{"formula": "D019 WIr3", "sg": "P63/mmc, #194", "case": "(20-21) surface", "xc": "DFT-r2SCAN", "surface energy [J/m²]": 3.19}
{"formula": "Ti4TaN4", "sg": "I4/m, #87", "xc": "DFT (LDA)", "bulk modulus [GPa]": 288}
{"formula": "TiTa2Nb2", "sg": "C2/m, #12", "xc": "DFT-r2SCAN", "magnetic moment [μB per atom]": 0.00}
{"formula": "LiPt7", "sg": "Fm-3m, #225", "case": "neutral Pt vacancy, Pt-rich", "xc": "DFT (LDA)", "formation energy [eV]": 1.34}
{"formula": "Sr10Bi4O3", "sg": "I4/mmm, #139", "xc": "DFT-r2SCAN", "bulk modulus [GPa]": 37}
{"formula": "Sc5Te4", "sg": "I4/m, #87", "case": "(110) surface", "xc": "RPBE", "adsorption energy of CO by RPBE [eV]": -0.83}
{"formula": "Y3Cu11", "sg": "Immm, #71", "xc": "r²SCAN+rVV10", "elongation of the equilibrium shape": 1.06, "flatness of the equilibrium shape": 1.005, "share of the equilibrium shape on its main form of face [%]": 37, "mean surface energy of the equilibrium shape [J/m²]": 1.60, "formation energy of a 5 nm particle [eV per atom]": 0.019, "sphericity of the equilibrium shape": 0.96}
{"formula": "rock-salt CdS", "sg": "Fm-3m", "xc": "DFT-HSE06", "magnetic moment [μB per atom]": 0.00}
{"formula": "Zn24V15SbO64", "sg": "Cm", "xc": "DFT-r2SCAN", "formation energy [eV per atom]": -2.11}
{"formula": "alpha-Fe6Ga5", "xc": "DFT-r2SCAN", "volume [Å³ per atom]": 13.2}
{"formula": "Li17Ag3Sn6", "sg": "P31m, #157", "case": "(0001) surface", "xc": "r²SCAN+rVV10", "surface energy [J/m²]": 0.55}
{"formula": "ScTiSn", "sg": "P4/nmm, #129", "xc": "DFT-r2SCAN", "formation energy [eV per atom]": -0.59}
{"formula": "Ba2SmNbO6", "sg": "Fm-3m, #225", "xc": "DFT-r2SCAN", "bulk modulus [GPa]": 145}
{"formula": "post-perovskite CaPtO3", "case": "(130) surface", "xc": "DFT-r2SCAN", "ionization energy [eV]": 4.27}
{"formula": "VRe2O9", "sg": "Cmc21", "xc": "DFT-HSE06", "calculated band gap [eV]": 3.22}
{"formula": "Pt7In", "sg": "Fm-3m, #225", "xc": "DFT-r2SCAN", "bulk modulus [GPa]": 244}